Simulation summary

Crystal, Space group, Case, Theory, Calculated bandgap energy [eV]
tetragonal AsSiTe₂Zr₂, "P4̄m2, tetragonal", "(001) biaxial strain, ε = +0.75%", HSE06+D3(BJ), 0.00
TiNi2Si2, Fmmm, -, PBEsol+DMFT, 0.00
Cd3In2GaP3Se3, Cm, at 3 GPa, PBEsol, 0.72
tetragonal ordered Hf₀.₅Zr₀.₅NbV₂Ge₂, "I4mm, tetragonal", -, HSE06, 0.00
KLiO, F-43m, -, HISS, 4.57
tetragonal Cu₄S₄Ti, "I4̄2m, tetragonal", -, HLE17, 1.67
SrCaBr4, Cmmm, -, evGW@r²SCAN, 8.12
tetragonal AlCo₂Ni, "P4/mmm, tetragonal", at 12 GPa, HSE06, 0.00
rhombohedral ordered Hg₀.₆Zn₀.₄S₀.₈Te₀.₂, "R3m, rhombohedral", in the Cd₃Zn₂S₄Te lattice, AM05, 0.00
monoclinic ordered Zr₀.₅Ti₀.₅VS₄, "C2/m, monoclinic", -, PBEsol+DMFT, 0.00
trigonal Al₃As₂P, "P3m1, trigonal", -, HLE17, 2.52
TaTi2SiC4, P3m1, -, HSEsol, 0.00